DFT results

Within r²SCAN, TiTa2Mo4 in C2/m, monoclinic is found to have an average Mo-site bond length (14 nearest neighbors) of 2.942 Å.